First-principles data

CaSnTeSe in P4/mmm by HSE06 → calculated least direct gap 0.17 eV, calculated band gap with spin-orbit coupling 0.06 eV
Hg<sub>5</sub>Cd<sub>5</sub>Te<sub>2</sub>S<sub>8</sub> in C2 by r2SCAN+rVV10 → net moment 0.00 μB per atom
Cu16RuSi7O24 in P1 by B3LYP (remark: the magnetic order is undecided) → net moment 0.04 μB per atom
Ca<sub>8</sub>PbCu<sub>7</sub>F<sub>32</sub> in Cmmm by r2SCAN+U → energy of formation -3.10 eV per atom